Simulation summary

According to rev-vdW-DF2, the net reaction WCl6(gas) + 6 HI(gas) → W(solid) + 3 I2(gas) + 6 HCl(gas) (remark: this method missed its lab check, putting depositions too far uphill) has an electronic energy of reaction of 1.32 eV, a Gibbs free energy of reaction at 200 °C and 1 bar partial pressure of each gas of 0.12 eV, a Gibbs free energy of reaction at 300 °C and 1 bar partial pressure of each gas of -0.16 eV and a Gibbs free energy of reaction at 400 °C and 1 bar partial pressure of each gas of -0.42 eV.
According to r²SCAN+rVV10//rev-vdW-DF2, the deposition of Mo5Si3(s) from 5 MoCl4(g) and 32 SiHCl3(g) with release of 29 SiCl4(g) and 16 H2(g) (remark: this method missed its lab check, putting depositions too far uphill) has an electronic energy of reaction of -14.88 eV, a Gibbs free energy of reaction at 200 °C and 1 bar partial pressure of each gas of -16.03 eV, a Gibbs free energy of reaction at 300 °C and 1 bar partial pressure of each gas of -16.15 eV and a Gibbs free energy of reaction at 400 °C and 1 bar partial pressure of each gas of -16.29 eV.
At the optB88-vdW//rev-vdW-DF2 level, the reaction MoCp2Cl2(g) + 5/4 (CH3)2NNH2(g) → Mo(s) + 7/4 CpH(g) + 5/4 CH3NCH2(g) + 5/4 HCN(g) + 2 HCl(g) (remark: this method missed its lab check, putting depositions too far uphill) shows an electronic energy of reaction of 3.30 eV, a Gibbs free energy of reaction at 200 °C and 1 bar partial pressure of each gas of -0.34 eV, a Gibbs free energy of reaction at 300 °C and 1 bar partial pressure of each gas of -0.99 eV and a Gibbs free energy of reaction at 400 °C and 1 bar partial pressure of each gas of -1.64 eV.
At the RPBE//rev-vdW-DF2 level, the reaction TaCp(CO)4(g) + 2 SiH3N(CH3)2(g) → TaSi2(s) + 2 CH3NCH2(g) + 5/2 C2H4(g) + 4 CO(g) + 3/2 H2(g) (remark: this method missed its lab check, putting depositions too far uphill) shows an electronic energy of reaction of 3.96 eV, a Gibbs free energy of reaction at 200 °C and 1 bar partial pressure of each gas of -1.14 eV, a Gibbs free energy of reaction at 300 °C and 1 bar partial pressure of each gas of -2.12 eV and a Gibbs free energy of reaction at 400 °C and 1 bar partial pressure of each gas of -3.10 eV.
At the optB88-vdW//rev-vdW-DF2 level, the reaction Cu(hfac)(vtms)(g) + 2 Al(CH3CH(CH2)CH3)3(g) → CuAl2(s) + vtms(g) + 3/5 CF2CCHCCF(g) + 11/10 CH3CH(CH3)CH3(g) + 49/10 CH3C(CH2)CH3(g) + 2 CO(g) + 21/5 HF(g) (hfac: hexafluoroacetylacetonate, vtms: vinyltrimethylsilane, SiC5H12) (remark: this method missed its lab check, putting depositions too far uphill) shows an electronic energy of reaction of 5.73 eV, a Gibbs free energy of reaction at 200 °C and 1 bar partial pressure of each gas of -3.21 eV, a Gibbs free energy of reaction at 300 °C and 1 bar partial pressure of each gas of -4.92 eV and a Gibbs free energy of reaction at 400 °C and 1 bar partial pressure of each gas of -6.63 eV.
According to RPBE//rev-vdW-DF2, the reaction Cu(hfac)(cod)(g) + 4 O2(g) + 5/3 NH3(g) → Cu(s) + cod(g) + 5 CO2(g) + 5/6 N2(g) + 6 HF(g) (cod: 1,5-cyclooctadiene, hfac: hexafluoroacetylacetonate) (remark: this method missed its lab check, putting depositions too far uphill) has an electronic energy of reaction of -19.05 eV, a Gibbs free energy of reaction at 200 °C and 1 bar partial pressure of each gas of -23.53 eV, a Gibbs free energy of reaction at 300 °C and 1 bar partial pressure of each gas of -24.41 eV and a Gibbs free energy of reaction at 400 °C and 1 bar partial pressure of each gas of -25.30 eV.
According to optB88-vdW//rev-vdW-DF2, the reaction NiCp2(g) + 1/3 (CH3)2NNH2(g) → Ni(s) + 2 CpH(g) + 2/3 HCN(g) (remark: this method missed its lab check, putting depositions too far uphill) has an electronic energy of reaction of 0.02 eV, a Gibbs free energy of reaction at 200 °C and 1 bar partial pressure of each gas of -1.10 eV, a Gibbs free energy of reaction at 300 °C and 1 bar partial pressure of each gas of -1.30 eV and a Gibbs free energy of reaction at 400 °C and 1 bar partial pressure of each gas of -1.50 eV.
At the rev-vdW-DF2 level, the reaction Ni(CH2CHCH2)Cp(g) + 3 SiH4(g) → NiSi2(s) + CpH(g) + SiH3CH2CHCH2(g) + 4 H2(g) (remark: this method missed its lab check, putting depositions too far uphill) shows an electronic energy of reaction of -2.21 eV, a Gibbs free energy of reaction at 200 °C and 1 bar partial pressure of each gas of -3.31 eV, a Gibbs free energy of reaction at 300 °C and 1 bar partial pressure of each gas of -3.54 eV and a Gibbs free energy of reaction at 400 °C and 1 bar partial pressure of each gas of -3.77 eV.
At the rev-vdW-DF2 level, the conversion of 2 gaseous RuH2(PF3)4, 3 gaseous SiCl4 and 4 gaseous H2 into solid Ru2Si3, 8 gaseous PF3 and 12 gaseous HCl (remark: this method missed its lab check, putting depositions too far uphill) shows an electronic energy of reaction of 10.12 eV, a Gibbs free energy of reaction at 200 °C and 1 bar partial pressure of each gas of 1.37 eV, a Gibbs free energy of reaction at 300 °C and 1 bar partial pressure of each gas of -0.33 eV and a Gibbs free energy of reaction at 400 °C and 1 bar partial pressure of each gas of -2.00 eV.
At the optB88-vdW//rev-vdW-DF2 level, the reaction Ti(CH3)2Cp2(g) + Si2H6(g) → TiSi2(s) + 4 CH3CCH(g) + 3 H2(g) (remark: this method missed its lab check, putting depositions too far uphill) shows an electronic energy of reaction of 5.98 eV, a Gibbs free energy of reaction at 200 °C and 1 bar partial pressure of each gas of 2.03 eV, a Gibbs free energy of reaction at 300 °C and 1 bar partial pressure of each gas of 1.29 eV and a Gibbs free energy of reaction at 400 °C and 1 bar partial pressure of each gas of 0.54 eV.
At the rev-vdW-DF2 level, the reaction Rh(MeCp)(chd)(g) + 12 H2O(g) → Rh(s) + C6H6(g) + 6 CO2(g) + 33/2 H2(g) (chd: 1,3-cyclohexadiene) (remark: this method missed its lab check, putting depositions too far uphill) shows an electronic energy of reaction of 5.18 eV, a Gibbs free energy of reaction at 200 °C and 1 bar partial pressure of each gas of -3.22 eV, a Gibbs free energy of reaction at 300 °C and 1 bar partial pressure of each gas of -4.36 eV and a Gibbs free energy of reaction at 400 °C and 1 bar partial pressure of each gas of -5.55 eV.
According to r²SCAN+rVV10//rev-vdW-DF2, the reaction Co(acac)2(g) + 9/5 SiH4(g) → Co(s) + 9/5 SiH3OC(CH3)(CHC(CH3)(O))(g) + 1/5 CO2(g) + 4/5 CH4(g) (acac: acetylacetonate) (remark: this method missed its lab check, putting depositions too far uphill) has an electronic energy of reaction of -1.41 eV, a Gibbs free energy of reaction at 200 °C and 1 bar partial pressure of each gas of -1.44 eV, a Gibbs free energy of reaction at 300 °C and 1 bar partial pressure of each gas of -1.48 eV and a Gibbs free energy of reaction at 400 °C and 1 bar partial pressure of each gas of -1.51 eV.
According to r²SCAN+rVV10//rev-vdW-DF2, the net reaction PtF6(gas) + 3 SiH4(gas) → Pt(solid) + 3 SiF2(gas) + 6 H2(gas) (remark: this method missed its lab check, putting depositions too far uphill) has an electronic energy of reaction of -11.35 eV, a Gibbs free energy of reaction at 200 °C and 1 bar partial pressure of each gas of -14.81 eV, a Gibbs free energy of reaction at 300 °C and 1 bar partial pressure of each gas of -15.47 eV and a Gibbs free energy of reaction at 400 °C and 1 bar partial pressure of each gas of -16.14 eV.
According to r²SCAN+rVV10//rev-vdW-DF2, the reaction Ru(chd)(CO)3(g) + AlH(CH3)2(g) → RuAl(s) + 1/2 chd(g) + 1/2 C6H6(g) + 3 CO(g) + 2 CH4(g) (chd: 1,3-cyclohexadiene) (remark: this method missed its lab check, putting depositions too far uphill) has an electronic energy of reaction of -0.40 eV, a Gibbs free energy of reaction at 200 °C and 1 bar partial pressure of each gas of -2.86 eV, a Gibbs free energy of reaction at 300 °C and 1 bar partial pressure of each gas of -3.35 eV and a Gibbs free energy of reaction at 400 °C and 1 bar partial pressure of each gas of -3.83 eV.
According to RPBE//rev-vdW-DF2, the reaction Mo5Si3(s) + Mo(CO)6(g) → 3 SiO2(s) + 6 MoC(s) (remark: this method missed its lab check, putting depositions too far uphill) has an electronic energy of reaction of -11.54 eV, a Gibbs free energy of reaction at 200 °C and 1 bar partial pressure of each gas of -9.47 eV, a Gibbs free energy of reaction at 300 °C and 1 bar partial pressure of each gas of -9.02 eV and a Gibbs free energy of reaction at 400 °C and 1 bar partial pressure of each gas of -8.58 eV.
At the optB88-vdW//rev-vdW-DF2 level, the reaction Ni(acac)2(g) + 1/2 Si2H6(g) → NiSi(s) + 2 Hacac(g) + 1/2 H2(g) (Hacac: acetylacetone (enol), acac: acetylacetonate) (remark: this method missed its lab check, putting depositions too far uphill) shows an electronic energy of reaction of -1.43 eV, a Gibbs free energy of reaction at 200 °C and 1 bar partial pressure of each gas of -2.09 eV, a Gibbs free energy of reaction at 300 °C and 1 bar partial pressure of each gas of -2.23 eV and a Gibbs free energy of reaction at 400 °C and 1 bar partial pressure of each gas of -2.38 eV.